Calculated properties

Q: What does r2SCAN give for a (112)-oriented surface of NiFeW2B2 (No. 31)?
A: The surface energy σ is 3.13 J/m2.

Q: What does r2SCAN give for the (100) surface of TlTe2 (I4/mcm) (remark: perhaps lowered by a distortion)?
A: The surface energy σ is 0.14 J/m2.

Task: estimate the r2SCAN+rVV10 result for the (111) surface of Rh2SnAs (P21/c).
Answer: surface energy σ 1.65 J/m2

Q: What does r2SCAN give for a (21-31)-oriented surface of OsRe3ZrY (No. 160)?
A: The surface energy σ is 2.59 J/m2.

Task: estimate the r2SCAN result for a (201)-oriented surface of magnesium orthotitanate (No. 62).
Answer: surface energy σ 1.29 J/m2

Task: estimate the r2SCAN result for a (001)-oriented surface of SnMo2TaN (No. 129).
Answer: surface energy σ 0.40 J/m2

Task: estimate the r2SCAN result for a (001)-oriented surface of Ga2Ta3Si4 (No. 70).
Answer: surface energy σ 2.28 J/m2

Q: What does r2SCAN give for a (010)-oriented surface of B4O3N2 (No. 8)?
A: The surface energy σ is 2.18 J/m2.

Q: What does r2SCAN+rVV10 give for a (10-10)-oriented surface of K5PS (No. 194)?
A: The surface energy σ is 0.24 J/m2.

Q: What does r2SCAN+U give for a (102)-oriented surface of ThNi2O4 (No. 129)?
A: The surface energy σ is 1.07 J/m2.

Q: What does r2SCAN give for a (11-20)-oriented surface of Cd4Te3Se (No. 186)?
A: The surface energy σ is 0.25 J/m2.

Q: What does r2SCAN give for a (011)-oriented surface of NiCo3Si4 (No. 6)?
A: The surface energy σ is 1.96 J/m2.

Task: estimate the r2SCAN result for a (101)-oriented surface of CuRb2SbSe4 (No. 82).
Answer: surface energy σ 0.22 J/m2

Task: estimate the r2SCAN+rVV10 result for the (10-17) surface of SrSnTe2 (R-3m).
Answer: surface energy σ 0.39 J/m2

Task: estimate the r2SCAN+rVV10 result for the (101) surface of Ba2Sb (I4/mmm).
Answer: surface energy σ 0.52 J/m2

Q: What does r2SCAN+rVV10 give for a (0001)-oriented surface of Ga3InTe4 (No. 156)?
A: The surface energy σ is 0.12 J/m2.

Task: estimate the PBEsol result for a (111)-oriented surface of naquite (iron monosilicide) (spin polarisation off) (remark: may be polar).
Answer: surface energy σ 2.93 J/m2

Q: What does r2SCAN give for the (001) surface of Tb2MoSi2 (C2/m)?
A: The surface energy σ is 1.34 J/m2.

Task: estimate the r2SCAN result for the (001) surface of HfPt5Si (P4/mmm).
Answer: surface energy σ 1.85 J/m2

Q: What does r2SCAN give for the (201) surface of Rb3W2Si2N8 (P-4m2)?
A: The surface energy σ is 1.06 J/m2.

Q: What does r2SCAN give for a (010)-oriented surface of lead aluminate (No. 40)?
A: The surface energy σ is 1.14 J/m2.

Q: What does r2SCAN give for a (10-10)-oriented surface of VZrC2 (No. 194)?
A: The surface energy σ is 1.90 J/m2.

Task: estimate the r2SCAN result for a (041)-oriented surface of InScCu2Ba3O5Te2 (No. 63) (remark: may be polar).
Answer: surface energy σ 0.76 J/m2

Task: estimate the r2SCAN result for a (310)-oriented surface of GaMo2B2 (No. 127).
Answer: surface energy σ 2.20 J/m2